Within r2SCAN+rVV10, Cs4ThO4 in C2/m is found to have a hole mass (at 13° from the normal to the ab plane) of 0.94 m_e, a hole mass (along b) of 12 m_e and a hole mass (at 13° from a) of 34 m_e.
Na2MnAuBr6 in P1 was studied in r2SCAN+U+rVV10 shifted to the HSE06 gap, where its refractive index at long wavelengths equals 3.00, its electronic permittivity equals 9.01, its refractive index at 589 nm equals 1.54, its birefringence at long wavelengths equals 1.594, its birefringence at 589 nm equals 0.629 and its onset of direct absorption at 1 per μm equals 0.68 eV.
Within r2SCAN shifted to the HSE06 gap, BiZrSbO6 in P-31c is found to have a refractive index at 589 nm (across c) of 2.21 and a refractive index at 589 nm (along c) of 2.15.
Within r2SCAN, ScAgSb2 in P4/nmm is found to have a states at Fermi level with spin-orbit coupling of 0.27 per eV per atom.
CaNi4Cu in P-6m2 was studied in r2SCAN, where its mean Bader basin volume (Ca) equals 12.3 Å³, its mean Bader basin volume (Ni) equals 14.0 Å³ and its mean Bader basin volume (Cu) equals 13.1 Å³.
Cs2LaPuSe4 in P2/m was studied in r2SCAN+rVV10, where its electron density of states mass equals 6.2 m_e, its effective density of conduction states at 300 K equals 3.8e+20 per cm³, its distance to the next conduction band of its spin equals 0.13 eV, its distance to the conduction bottom of the other spin equals 0.71 eV, its hole mass equals 1.8 m_e and its hole density of states mass equals 1.7 m_e.
K3Cr2VTe6 in C2/m was studied in r2SCAN+rVV10, where its plasma frequency equals 0.84 eV, its rms Fermi velocity equals 1.86 ×10⁵ m/s, its resistivity times mean free path equals 156 ×10⁻¹⁶ Ω m², its lowest plasma frequency equals 0.18 eV, its highest plasma frequency equals 1.26 eV and its resistivity times mean free path along best axis equals 71.0 ×10⁻¹⁶ Ω m².
Within r2SCAN, NbCuGa2 in P4/mmm is found to have an absorption of a small sphere in water (400 to 700 nm) of 11 μm²/μm³ and an absorption of a small sphere in water (700 to 1350 nm) of 7.5 μm²/μm³.